According to HSE06 hybrid DFT, a threefold-coordinated Si atom with one dangling bond and three C neighbours, near the interface between SiO$_{2}$ and 4H-SiC(1$\bar{1}$00) (0.2 Å into the 4H-SiC from interface 1, total charge 0, reaction: Si• + H2O → Si-OH + H) (remark: one path at one site in one model; the products have a lower arrangement; not checked against measurements) has an energy of the final state with respect to the neutral dangling bond plus free H$_{2}$O of 0.41 eV.
At the B3LYP-D4/C-PCM level, the wet-etch step in which aqueous HF$_{2}$⁻ and NH$_{4}$⁺ together break the Si-N bond of the SiCN model Si(CH$_{3}$)(NH$_{2}$)$_{2}$-NHSiH$_{3}$ (3 additional explicit water molecules, 1 M preassociated etchant, associative pathway) (remark: this method missed its lab check; probably overstates the barrier, as another protonated group would leave first; another path, with a much lower barrier, may be taken instead; ωB97M-V's Si-N barriers are far below those from measured etch rates) shows a Gibbs free energy increase at 25 °C between the two points that define the ωB97M-V barrier of 33.0 kJ mol⁻¹.